First-principles data

- MgZn3Si2O8 (C2), neutral Li interstitial, 28-atom cell, from the pure elements: HSE06 (remark: doubtful: it includes the strain energy of another functional's geometry) formation energy 1.71 eV
- Mn2FeGaC (manganese iron gallium carbide) (P4/mmm), neutral iron on the gallium site, 30-atom cell, from the pure elements: PBEsol formation energy 1.71 eV
- PtPd2Ag3 intermetallic (P-3m1), neutral silver on the platinum site, 36-atom cell, from the pure elements: HSE06 (remark: doubtful: it includes the strain energy of another functional's geometry) formation energy -0.29 eV
- VPdS2 (vanadium palladium sulfide) (P-6m2), neutral palladium vacancy, 36-atom cell, from the pure elements: PET-OMAD-S (machine-learned potential) formation energy 1.17 eV
- La8P3NTe4 (R-3m), neutral lanthanum self-interstitial, 32-atom cell, from the pure elements: r²SCAN+SOC (remark: doubtful: it includes the strain energy of another functional's geometry) formation energy 3.11 eV
- SrMg2Ag2Sn2 intermetallic (R-3m), neutral strontium on the magnesium site, 28-atom cell, from the pure elements: optB88-vdW (remark: doubtful: it includes the strain energy of another functional's geometry) formation energy 0.59 eV
- In6AlP5Sb2 (R3m), neutral indium vacancy (site 1 of 6), 42-atom cell, from the pure elements: r²SCAN+D3(BJ) (remark: doubtful) formation energy 1.87 eV
- SrAl2Te4 (strontium aluminum telluride) (Cccm), neutral aluminum on the tellurium site (site 2 of 2), 28-atom cell, from the pure elements: r²SCAN+D3(BJ) formation energy 4.20 eV
- Hf6VC7 (hafnium vanadium carbide) (C2/m), neutral hafnium vacancy (site 3 of 3), 42-atom cell, from the pure elements: PBEsol formation energy 8.48 eV
- Mg3AuN (magnesium gold nitride) (Pm-3m), neutral nitrogen vacancy, 40-atom cell, from the pure elements: PBEsol (remark: doubtful) formation energy 1.36 eV
- Mg2Sc3Pd3 intermetallic (P63/mcm), neutral scandium vacancy, 32-atom cell, from the pure elements: PBEsol formation energy 2.87 eV
- Ba2Pt3PdGa4 intermetallic (C222), neutral platinum on the gallium site (site 2 of 3), 30-atom cell, from the pure elements: r²SCAN+SOC (remark: doubtful: it includes the strain energy of another functional's geometry) formation energy 0.62 eV